Simulation summary

r²SCAN+rVV10 gives C12H21F2NO3S (P21) a mean Bader charge on carbon atoms of 0.28 e, a mean Bader charge on hydrogen atoms of 0.07 e, a mean Bader charge on oxygen atoms of -1.25 e, a mean Bader charge on nitrogen atoms of -1.36 e, a mean Bader charge on sulfur atoms of 1.73 e and a mean Bader charge on fluorine atoms of -0.69 e.
r2SCAN predicts that CaFe6Ga6 (Immm, orthorhombic) has a mean Bader charge on calcium atoms of 1.30 e, a mean Bader charge on iron atoms of -0.07 e and a mean Bader charge on gallium atoms of -0.15 e.
r²SCAN+rVV10 predicts that NpSbSe4 (C2/m, monoclinic) has a mean Bader charge on neptunium atoms of 1.87 e, a mean Bader charge on antimony atoms of 1.10 e and a mean Bader charge on selenium atoms of -0.74 e.
r²SCAN+rVV10 gives TaNb2VSe8 (R3m) a mean Bader charge on tantalum atoms of 1.64 e, a mean Bader charge on niobium atoms of 1.52 e, a mean Bader charge on vanadium atoms of 1.38 e and a mean Bader charge on selenium atoms of -0.76 e.
r2SCAN gives GaInMg2Zn (P2_1/m, monoclinic) a mean Bader charge on magnesium atoms of 1.50 e, a mean Bader charge on zinc atoms of -0.99 e, a mean Bader charge on indium atoms of -1.05 e and a mean Bader charge on gallium atoms of -0.95 e.
r²SCAN+U predicts that MgPuO4 (P21/c) has a mean Bader charge on magnesium atoms of 1.78 e, a mean Bader charge on plutonium atoms of 2.73 e and a mean Bader charge on oxygen atoms of -1.13 e.
r2SCAN gives Ge2Mg2Pt3 (R3m, rhombohedral) a mean Bader charge on magnesium atoms of 1.64 e, a mean Bader charge on platinum atoms of -1.28 e and a mean Bader charge on germanium atoms of 0.28 e.
r²SCAN+rVV10 predicts that Ba3InP3 (Cmce) has a mean Bader charge on barium atoms of 1.34 e, a mean Bader charge on indium atoms of 0.71 e and a mean Bader charge on phosphorus atoms of -1.58 e.
r²SCAN+rVV10 predicts that AsAuBaSn2 (Cmcm, orthorhombic) has a mean Bader charge on barium atoms of 1.33 e, a mean Bader charge on gold atoms of -0.92 e, a mean Bader charge on tin atoms of 0.39 e and a mean Bader charge on arsenic atoms of -1.18 e.
r2SCAN gives Zr6Cu5Ga (Immm) a mean Bader charge on zirconium atoms of 1.25 e, a mean Bader charge on copper atoms of -1.23 e and a mean Bader charge on gallium atoms of -1.34 e.
r2SCAN predicts that CaCu3Ni2 (P6/mmm, hexagonal) has a mean Bader charge on calcium atoms of 1.37 e, a mean Bader charge on nickel atoms of -0.33 e and a mean Bader charge on copper atoms of -0.24 e.
r2SCAN predicts that B4F2O11Pr4 (C2/c, monoclinic) has a mean Bader charge on praseodymium atoms of 2.32 e, a mean Bader charge on boron atoms of 2.42 e, a mean Bader charge on oxygen atoms of -1.57 e and a mean Bader charge on fluorine atoms of -0.84 e.
r2SCAN gives Ba4BiScTi4O15 (Cmmm) a mean Bader charge on barium atoms of 1.57 e, a mean Bader charge on bismuth atoms of 1.92 e, a mean Bader charge on scandium atoms of 2.08 e, a mean Bader charge on titanium atoms of 2.33 e and a mean Bader charge on oxygen atoms of -1.31 e.
r2SCAN gives Hf2Ti4C3P3 (C2/c) a mean Bader charge on hafnium atoms of 1.90 e, a mean Bader charge on titanium atoms of 1.65 e, a mean Bader charge on carbon atoms of -2.03 e and a mean Bader charge on phosphorus atoms of -1.43 e.
r2SCAN predicts that FeCrN2 (I-42d) has a mean Bader charge on iron atoms of 1.32 e, a mean Bader charge on chromium atoms of 1.62 e and a mean Bader charge on nitrogen atoms of -1.47 e.
r2SCAN predicts that Au4Sn3Zn2 (C2/m, monoclinic) has a mean Bader charge on gold atoms of -0.67 e, a mean Bader charge on zinc atoms of 0.44 e and a mean Bader charge on tin atoms of 0.60 e.